DFT results

HSE06 hybrid DFT predicts that a neutral Sb vacancy in Ti7Nb3Ga3Sb3 (space group P-62m) (32-atom cell) (remark: doubtful: the average over energy may be far from the value at the Fermi level itself, and can even change the other way) has a density of states within about 0.4 eV of the Fermi level of 0.584 states/eV per atom.
OFR2 predicts that TiS (space group P-6m2) has a density of states within about 0.4 eV of the Fermi level of 0.299 states/eV per atom.
r2SCAN+SOC gives Si substituting for Ge (next to 4 Ni, 1 Pd and 4 Pt) in PdPtNi2Ge2 (space group P4mm) (1 in 8) a density of states within about 0.4 eV of the Fermi level of 0.231 states/eV per atom.
HSE06 hybrid DFT gives Pd6YZn5 (space group Cmmm, #65) a density of states within about 0.4 eV of the Fermi level of 0.239 states/eV per atom.
LAK gives C4Nb2Ta2Ti (space group Cm, #8) a density of states within about 0.4 eV of the Fermi level of 0.382 states/eV per atom.
optPBE-vdW gives Se substituting for Te in Ag3GaTe4 (space group I-42m) (1 in 16) a density of states within about 0.4 eV of the Fermi level of 0.587 states/eV per atom.
DFT (PBEsol) predicts that a neutral vacant strontium site (VSr) (next to 6 Te) in SbSr4Te3 (space group Pm-3m, #221) (periodic cell with 32 atoms) has a density of states within about 0.4 eV of the Fermi level of 0.836 states/eV per atom.
mBEEF gives a neutral vacant aluminum site (VAl) (site 6 of 6) in Al3AsN2 (space group P3m1, #156) (periodic cell with 36 atoms) a density of states within about 0.4 eV of the Fermi level of 0.105 states/eV per atom.
HSE06 hybrid DFT predicts that LiMn2Se6Zr (space group P-3m1, #164) has a density of states within about 0.4 eV of the Fermi level of 0.238 states/eV per atom, a spin polarisation near the Fermi level of 96.16 % and a largest spin moment on one atom of 4.054 μB.
HSE06 hybrid DFT gives AgCu8In3 (space group Cm) a density of states within about 0.4 eV of the Fermi level of 0.309 states/eV per atom.
DFT (PBEsol) predicts that lithium at the nickel position (LiNi) in Cu3Ni (space group I4/mmm, #139) (1 out of 8) has a density of states within about 0.4 eV of the Fermi level of 0.538 states/eV per atom.
r2SCAN+rVV10 gives BNTi2 (space group Cmcm, #63) a density of states within about 0.4 eV of the Fermi level of 0.369 states/eV per atom.
SCAN+rVV10 predicts that neutral iridium on the rhodium site (IrRh) in Ir3La2RhSi4 (space group P-4m2, #115) (periodic cell with 40 atoms) has a density of states within about 0.4 eV of the Fermi level of 0.353 states/eV per atom.
HSE06 hybrid DFT gives Pd substituting for Ni in Ti2NiAu (space group P4mm) (1 in 8) a density of states within about 0.4 eV of the Fermi level of 0.500 states/eV per atom.
r2SCAN+rVV10 gives Pt5Se6Te4 (space group P-1, #2) a density of states within about 0.4 eV of the Fermi level of 0.320 states/eV per atom.
r2SCAN meta-GGA gives antimony at the scandium position (SbSc) (site 1 of 3) in BiInOSc4 (space group P21/m, #11) (1 out of 16) a density of states within about 0.4 eV of the Fermi level of 0.729 states/eV per atom.
r2SCAN meta-GGA predicts that Co4MnY (space group F-43m, #216) has a density of states within about 0.4 eV of the Fermi level of 0.844 states/eV per atom, a spin polarisation near the Fermi level of -62.60 % and a largest spin moment on one atom of 3.977 μB.
DFT-LDA gives neutral zirconium on the hafnium site (ZrHf) in CHfN3Zr3 (space group P4mm, #99) (periodic cell with 32 atoms) a density of states within about 0.4 eV of the Fermi level of 0.297 states/eV per atom.
DFT-LDA gives neutral nickel on the gallium site (NiGa) (4-fold site) in Ga3InLa2Ni4 (space group P-4m2, #115) (periodic cell with 30 atoms) a density of states within about 0.4 eV of the Fermi level of 0.785 states/eV per atom.
HSE06 hybrid DFT predicts that silicon at the germanium position (SiGe) in AsGeLa2Ni2 (space group P-6m2, #187) (1 out of 4) has a density of states within about 0.4 eV of the Fermi level of 0.415 states/eV per atom.
r2SCAN meta-GGA gives AlCa2Sc2Zn7 (space group Pm, #6) (dopants far apart) (remark: doubtful: the average over energy may be far from the value at the Fermi level itself, and can even change the other way) a density of states within about 0.4 eV of the Fermi level of 0.485 states/eV per atom.
HSE06 hybrid DFT gives C4Mo2SiTi (space group P3m1, #156) a density of states within about 0.4 eV of the Fermi level of 0.205 states/eV per atom.
DFT (PBEsol) gives thallium at the gallium position (TlGa) in CGaTi2 MAX phase (1 out of 8) a density of states within about 0.4 eV of the Fermi level of 0.379 states/eV per atom.
SOGGA predicts that Al4MnRh3 (space group P4/mmm, #123) has a density of states within about 0.4 eV of the Fermi level of 0.419 states/eV per atom, a spin polarisation near the Fermi level of -44.03 % and a largest spin moment on one atom of 1.672 μB.
r2SCAN+SOC predicts that the neutral hydrogen interstitial (H_i) in MgNbPt2 (space group P4/mmm, #123) (periodic cell with 32 atoms) has a density of states within about 0.4 eV of the Fermi level of 0.399 states/eV per atom.
optPBE-vdW predicts that tin(II) telluride (space group P-3m1, #164) has a density of states within about 0.4 eV of the Fermi level of 0.208 states/eV per atom.
HISS gives Ag7In3 (space group P-1, #2) a density of states within about 0.4 eV of the Fermi level of 0.239 states/eV per atom.
HSE06 hybrid DFT gives a neutral vacant fluorine site (VF) (next to 1 Na and 1 Nb) in Cs2F5NaNbO (space group I4mm, #107) (periodic cell with 30 atoms) (remark: doubtful: the average over energy may be far from the value at the Fermi level itself, and can even change the other way) a density of states within about 0.4 eV of the Fermi level of 0.286 states/eV per atom.
HSE06 hybrid DFT predicts that Co substituting for Sn in Au5Sn (space group R32) (1 in 4) (remark: doubtful) has a density of states within about 0.4 eV of the Fermi level of 0.286 states/eV per atom.
HSE06 hybrid DFT gives magnesium at the titanium position (MgTi) (13-fold site) in FeIr2Ti3 (space group P4/mmm, #123) (doped with 8.33% magnesium) a density of states within about 0.4 eV of the Fermi level of 0.396 states/eV per atom.
HSE06 hybrid DFT predicts that InTeS (space group Cmcm) has a density of states within about 0.4 eV of the Fermi level of 0.122 states/eV per atom.
DFT (PBEsol) predicts that neutral nickel on the zirconium site (NiZr) (next to 5 As, 1 Ni and 4 Pd) in As4NiPd3Zr3 (space group Pm, #6) (periodic cell with 33 atoms) has a density of states within about 0.4 eV of the Fermi level of 0.445 states/eV per atom.